r²SCAN+rVV10 on rev-vdW-DF2 geometries run on isolated Zr atom on substrate-free 1H-NbS2 single layer with a through-thickness S divacancy, one S atom missing from each face at the same lateral site (remark: this method missed its lab check; noisy, as this method makes the sheet falsely magnetic) finished: energy of the transition state for crossing the sheet, with the free atom as zero = -5.19 eV, saddle-point energy for permeation through the sheet, relative to an adatom on the pristine sheet = 2.09 eV
RPBE + transition-state theory with r²SCAN vibrations run on Al2Ti (Cmmm, #65), missing Ti atom, with the a axis shorter than b (remark: the same calculation in r2SCAN missed its lab check on diffusion in compounds; uses lower magnetic states in which it wasn't relaxed) finished: base-10 logarithm of the b-axis defect diffusivity in cm²/s at 300 °C = -20.4
ωB97M-V//ωB97X-D3(BJ) run on process SiHClI2(g) + e⁻ → SiHClI(g) + I⁺(g) + 2e⁻ (remark: not checked against measurements) finished: thermodynamic threshold energy at 0 K = 13.35 eV
r2SCAN meta-GGA run on amorphous InGaZnO4 of low density (5.24 g/cm³), Ga atom (bonded to 4 O at 1.81 to 1.90 Å), defect-free, quenched sample 1 (remark: such values missed their lab check; a learned potential made the glass) finished: ⁷¹Ga QCC (C_Q) = 29.1 MHz, quadrupole asymmetry parameter η = 0.31